- ordered CuGaTe0.5Se1.5 (C2): DFT (r2SCAN) m_h* (31° from c*) 0.42 mₑ, hole effective mass along [010] 0.64 mₑ, effective hole mass along a direction 31° from the a axis 0.89 mₑ
- Ra3PuSe7 (Imm2): r²SCAN+rVV10 volume per atom 32.4 Å³/atom
- KNpH2Br8 (P-1), 237Np Mössbauer spectrum: r²SCAN+rVV10 Np Mössbauer isomer shift with respect to NpAl2 -19 mm/s
- Ba2Ta3WO12 (R-3m): r²SCAN+U mean Bader atomic volume of barium 29.7 Å3, mean Bader atomic volume of tantalum 8.9 Å3, mean Bader atomic volume of tungsten 9.6 Å3, mean Bader atomic volume of oxygen 15.1 Å3
- LaAg4In2 (I4/mmm): DFT (r2SCAN) E_f -0.26 eV atom⁻¹
- Sr5Nb5O17 (Pnnm): DFT (r2SCAN) mean Bader atomic volume of strontium 16.5 Å3, mean Bader atomic volume of niobium 9.3 Å3, mean Bader atomic volume of oxygen 14.2 Å3
- Pb4VO5(BO3) (P21/c): DFT (r2SCAN) electron effective mass along the b axis 3.6 mₑ, m_e* at 4° from the (100) plane normal 5.3 mₑ, electron effective mass at 4° from the c axis 7.4 mₑ
- Y6ZrS8 (Fm-3m): DFT (r2SCAN) Y 4d orbital occupancy per atom 2.1, Zr 4d orbital occupancy per atom 3.0, band center ε_4d − E_F of occupied Zr states -3.25 eV, S 3p orbital occupancy per atom 4.7, band center ε_3p − E_F of occupied S states -5.14 eV
- rubidium tetrachloroaurate (C2/c): r²SCAN+rVV10 average QTAIM charge of Rb 0.88 e, average QTAIM charge of Au 0.83 e, average QTAIM charge of Cl -0.43 e
- Rb2LiLuBr6 (Fm-3m): r²SCAN+rVV10 centroid of the occupied Br 4p PDOS (E_VBM = 0) -1.37 eV
- Rb2Ti(BO3)2 (R-3m): r²SCAN+SOC valence-band spin-splitting energy 0.00 meV, α (VB spin splitting) 0.00 eV Å, conduction-band spin splitting 0.00 meV, linear spin-splitting coefficient of the conduction band 0.00 eV Å
- C12H20N10O6Zn (P-1): r²SCAN+rVV10 hole effective mass at 6° from [011] 8.2 mₑ, hole effective mass at 13° from [01−1] 27 mₑ
- NiIr2Zn4 (I4/mmm), 193Ir Mössbauer spectroscopy: DFT (r2SCAN) Ir isomer shift relative to Ir metal -0.68 mm/s
- Y2Ni4ZnSn3 (P-4m2): DFT (r2SCAN) spectral width of the indefinite-permittivity range 0.00 eV, interband ε_2 averaged over 800–2500 nm 27
- Nb3Sb (Pm-3n), 121Sb Mössbauer spectroscopy: DFT (r2SCAN) Sb Mössbauer isomer shift with respect to InSb 3.30 mm/s, Sb quadrupole coupling constant 0.00 mm/s
- LaP6N12H4 (Aem2): r²SCAN shifted to the HSE06 gap calculated optical absorption onset relative to E_g 0.33 eV, direct optical absorption onset E_onset at 10 μm⁻¹ 1.91 eV, direct contribution to the absorption coefficient at 589 nm 5.7 per μm, ideal solar cell efficiency for a 0.5 μm thick absorber with direct absorption only 23.3 %